Calculated properties

r2SCAN+U gives PbZnVO4(OH) in P212121 a density of 6.21 g/cm³ and an energy above competing phases of -35 meV/atom. Measurements on PbZnVO4(OH) (descloizite, Pnma) find a density of 6.2 g/cm³ (specific gravity of mineral).
r2SCAN predicts that monoclinic Ca<sub>2</sub>Si<sub>5</sub>N<sub>8</sub> in Cc has a density of 3.07 g/cm³, an energy above competing phases of -38 meV/atom and a cohesive energy of 5.80 eV/atom.
r2SCAN gives monoclinic iron orthotantalate in P2/c a density of 7.63 g/cm³, an energy above competing phases of 1 meV/atom and a cohesive energy of 6.50 eV/atom.
r2SCAN predicts that tetragonal CdLaSr in I4/mmm has a density of 4.97 g/cm³, an energy above competing phases of 67 meV/atom, a cohesive energy of 2.45 eV/atom and a states at Fermi level of 0.90 per eV per atom.
r2SCAN predicts that rhombohedral TaNaN<sub>2</sub> in R-3m has a density of 8.10 g/cm³, an energy above competing phases of -166 meV/atom and a cohesive energy of 5.77 eV/atom.
r2SCAN predicts that L12 Pt<sub>3</sub>Mn has a density of 17.80 g/cm³, an energy above competing phases of -41 meV/atom, a cohesive energy of 5.58 eV/atom and a states at Fermi level of 0.72 per eV per atom.
PBEsol gives rhombohedral Ga<sub>3</sub>Te in R-3m a density of 6.40 g/cm³, an energy above competing phases of 122 meV/atom and a states at Fermi level of 0.39 per eV per atom.
r2SCAN+rVV10 gives PbBiO2I in I4mm a density of 8.61 g/cm³, an energy above competing phases of 15 meV/atom and a cohesive energy of 3.78 eV/atom.
revTPSS predicts that CaCuGa4 in Cmcm has a density of 6.07 g/cm³ and a states at Fermi level of 0.26 per eV per atom.
optB86b-vdW gives otavite (CdCO3) in R-3c a density of 4.95 g/cm³ and an energy above competing phases of -162 meV/atom. Measurements on it find a density of 5.026 g/cm³ (hexagonal).
r2SCAN predicts that orthorhombic Zn<sub>3</sub>Pt<sub>4</sub>Ti in Pmma has a density of 14.66 g/cm³, an energy above competing phases of 12 meV/atom, a cohesive energy of 4.74 eV/atom and a states at Fermi level of 0.28 per eV per atom.
r2SCAN predicts that tetragonal HfThN<sub>2</sub> in I4<sub>1</sub>/amd has a density of 12.59 g/cm³, an energy above competing phases of 220 meV/atom, a cohesive energy of 7.07 eV/atom and a states at Fermi level of 0.43 per eV per atom.
PBEsol predicts that monoclinic In<sub>2</sub>Ti<sub>6</sub>O in C2/m has a density of 6.26 g/cm³, an energy above competing phases of -31 meV/atom and a states at Fermi level of 1.00 per eV per atom.
r2SCAN gives cubic MoNb<sub>2</sub>Hf in F-43m a density of 10.58 g/cm³, an energy above competing phases of 117 meV/atom, a cohesive energy of 6.17 eV/atom and a states at Fermi level of 1.40 per eV per atom.
r2SCAN+rVV10 predicts that rock-salt barium polonide has a density of 6.29 g/cm³, an energy above competing phases of -279 meV/atom and a cohesive energy of 4.20 eV/atom. When it is measured, the density is 6.3 g/cm³ (halite type).
r2SCAN gives orthorhombic MoTiB<sub>2</sub> in Amm2 a density of 6.70 g/cm³, an energy above competing phases of -16 meV/atom, a cohesive energy of 6.54 eV/atom and a states at Fermi level of 0.17 per eV per atom.
r2SCAN+rVV10 gives orthorhombic SnAuY<sub>2</sub> in Amm2 a density of 7.97 g/cm³, an energy above competing phases of 18 meV/atom, a cohesive energy of 4.91 eV/atom and a states at Fermi level of 0.35 per eV per atom.
r2SCAN+rVV10 gives Sn1 Tb5 Te5 in C2/m a density of 7.37 g/cm³, an energy above competing phases of -17 meV/atom and a states at Fermi level of 0.21 per eV per atom.
r2SCAN+rVV10 gives Bi2MgNb2O9 in I4/mmm a density of 7.08 g/cm³, an energy above competing phases of 178 meV/atom and a cohesive energy of 5.57 eV/atom.
r2SCAN+rVV10 predicts that tetragonal YCa<sub>4</sub>Te<sub>5</sub> in I4/mmm has a density of 4.74 g/cm³, an energy above competing phases of 15 meV/atom, a cohesive energy of 4.41 eV/atom and a states at Fermi level of 0.19 per eV per atom.
PBE0 gives X2-Dy<sub>2</sub>SiO<sub>5</sub> a density of 6.70 g/cm³ and an energy above competing phases of -36 meV/atom.
r2SCAN gives SnSiO4 in I-4 a density of 3.28 g/cm³, an energy above competing phases of 238 meV/atom and a cohesive energy of 5.42 eV/atom.
r2SCAN gives orthorhombic CaBaGe in Pnma a density of 4.15 g/cm³, an energy above competing phases of -37 meV/atom and a cohesive energy of 3.38 eV/atom.
r2SCAN predicts that orthorhombic InZnBa<sub>3</sub> in Cmcm has a density of 4.62 g/cm³, an energy above competing phases of 24 meV/atom, a cohesive energy of 2.31 eV/atom and a states at Fermi level of 0.63 per eV per atom.
r2SCAN predicts that orthorhombic Mn<sub>2</sub>YB<sub>6</sub> in Immm has a density of 5.33 g/cm³, an energy above competing phases of 5 meV/atom, a cohesive energy of 5.86 eV/atom and a states at Fermi level of 0.18 per eV per atom.
r2SCAN+rVV10 gives Mg3ZnTe4 in P-43m a density of 4.20 g/cm³, an energy above competing phases of 15 meV/atom and a cohesive energy of 3.03 eV/atom.
r2SCAN gives monoclinic Sc<sub>6</sub>As<sub>5</sub>Te in C2/m a density of 5.02 g/cm³, an energy above competing phases of 14 meV/atom, a cohesive energy of 4.97 eV/atom and a states at Fermi level of 0.20 per eV per atom.
r2SCAN gives cubic SnOsSc<sub>2</sub> in Fm-3m a density of 8.78 g/cm³, a cohesive energy of 5.32 eV/atom and a states at Fermi level of 0.324 per eV per atom.
r2SCAN predicts that trigonal Rh<sub>3</sub>Zr<sub>2</sub>Mg in P-3m1 has a density of 8.50 g/cm³, an energy above competing phases of 21 meV/atom, a cohesive energy of 5.74 eV/atom and a states at Fermi level of 0.68 per eV per atom.
r2SCAN gives orthorhombic TaCa<sub>3</sub>N<sub>3</sub> in Cmcm a density of 4.77 g/cm³, an energy above competing phases of 17 meV/atom and a cohesive energy of 5.33 eV/atom.
r2SCAN+rVV10 predicts that monoclinic RhSrP in P2<sub>1</sub>/c has a density of 5.78 g/cm³, an energy above competing phases of 42 meV/atom, a cohesive energy of 4.88 eV/atom and a states at Fermi level of 0.31 per eV per atom.
r2SCAN+rVV10 gives Y3Bi2Te in P-3m1 a density of 7.39 g/cm³, an energy above competing phases of 9 meV/atom, a cohesive energy of 4.74 eV/atom and a states at Fermi level of 0.31 per eV per atom.